DFT results

Compound; Space group; Case; Theory; Remark; Result
TiNb5Cr2C4; Pm, No. 6; -; DFT-PBEsol; -; N(E) within ~0.4 eV of E_F 0.608 states/eV per atom
HfPtS2Te2; Pm, No. 6; Cl-for-S substitution (next to 1 Hf and 2 Pt), 1 in 8; rev-vdW-DF2; -; N(E) within ~0.4 eV of E_F 0.278 states/eV per atom
Ni3Al5; P4/mmm, No. 123; -; optB88-vdW; -; N(E) within ~0.4 eV of E_F 0.321 states/eV per atom
TaSiC2; P3m1; -; SCAN; -; N(E) within ~0.4 eV of E_F 0.387 states/eV per atom
Zn2Al5; C2/m, No. 12; Ga-for-Zn substitution, under +1.5% of biaxial strain in the (001) plane ({311} on the underlying cubic axes), 1 in 10; DFT-PBE; -; N(E) within ~0.4 eV of E_F 0.371 states/eV per atom
Si3CGe2; P3m1, No. 156; neutral C-site vacancy, 24-atom cell; DFT-PBE; -; N(E) within ~0.4 eV of E_F 0.201 states/eV per atom
Si7C; P-43m, No. 215; -; DFT (LDA); -; N(E) within ~0.4 eV of E_F 0.079 states/eV per atom
Fe4CoPt2Ni; Cm; Ag substituting for Pt (next to 8 Fe, 2 Ni and 2 Pt), 25% Ag; DFT (LDA); -; "N(E) within ~0.4 eV of E_F 0.944 states/eV per atom; spin polarisation in the vicinity of the Fermi level -34.43 %; total magnetization of the cell 26.36 Bohr magnetons; maximum site-projected spin moment 2.715 Bohr magnetons"
FeSe; -; As-for-Se substitution in a sheet, 5.56% As; DFT-PBEsol; doubtful; N(E) within ~0.4 eV of E_F 0.795 states/eV per atom
BaPd2As2; P2/m, No. 10; -; optB88-vdW; -; N(E) within ~0.4 eV of E_F 0.432 states/eV per atom
Li; Cmcm, No. 63; -; LAK; -; N(E) within ~0.4 eV of E_F 0.415 states/eV per atom
ordered Ga0.5Al0.5Bi; P3m1, No. 156; neutral interstitial Al, 36-atom cell; DFT-PBEsol; doubtful; N(E) within ~0.4 eV of E_F 0.149 states/eV per atom
TaNb2N3; P-6m2, No. 187; neutral Nb-site vacancy, 24-atom cell; DFT-PBEsol; -; N(E) within ~0.4 eV of E_F 0.298 states/eV per atom
Mn3SnN; R-3m, No. 166; P-for-N substitution, 1 in 6; DFT-PBE; -; "N(E) within ~0.4 eV of E_F 0.677 states/eV per atom; total magnetization of the cell 0.000 Bohr magnetons; maximum site-projected spin moment 2.354 Bohr magnetons"
ordered NbWS3.5Se0.5; Pm, No. 6; neutral S-site vacancy (site 7 of 7), 24-atom cell; PBE+D3(BJ); doubtful; N(E) within ~0.4 eV of E_F 0.494 states/eV per atom
TiMoN2; Pmm2, No. 25; -; DFT-PBEsol; -; N(E) within ~0.4 eV of E_F 0.140 states/eV per atom
TaMoCN; P3m1, No. 156; -; DFT-PBEsol; -; N(E) within ~0.4 eV of E_F 0.329 states/eV per atom
GaAl5N3As3; P3m1, No. 156; -; DFT (LDA); -; N(E) within ~0.4 eV of E_F 0.088 states/eV per atom
CuC2N2S2; P-1, No. 2; -; r2SCAN+D3(BJ); -; N(E) within ~0.4 eV of E_F 0.246 states/eV per atom
NbWS2Se2; P-6m2; Mo substituting for W, 1 in 4; DFT (LDA); doubtful; N(E) within ~0.4 eV of E_F 0.403 states/eV per atom
face-centered cubic Ru; -; Al on a lattice site, 1 in 27; DFT-PBEsol; -; N(E) within ~0.4 eV of E_F 1.071 states/eV per atom
ScTiC2; R-3m, No. 166; Hf-for-Sc substitution, 14.3% Hf; WC; -; N(E) within ~0.4 eV of E_F 0.381 states/eV per atom
Si2CGe; R3m; neutral Si-on-Ge antisite, 28-atom cell; DFT-PBE; -; N(E) within ~0.4 eV of E_F 0.212 states/eV per atom
In2PSb; R3m; Te substituting for Sb, 1 in 7; DFT-PBEsol; doubtful; N(E) within ~0.4 eV of E_F 0.114 states/eV per atom